DFT results

Co3 Ni6 Pd1 Pt2 (space group Pmm2, orthorhombic); EAM (force field); mean atomic volume 11.7 A^3/atom
Ac1 Fe1 H6 Na1 (space group P3m1, trigonal); r2SCAN meta-GGA; mean atomic volume 10.4 A^3/atom